Simulation summary

crystal  symmetry  system  theory  longest of the 2 different Cl off-centering distances d_off [Å]
Mo  Im-3m  pair of Cl atoms, each substituting for Mo,, 108-site supercell, 2.78 Å apart, on lattice sites 2.73 Å apart, sharing no host neighbours  r²SCAN  0.75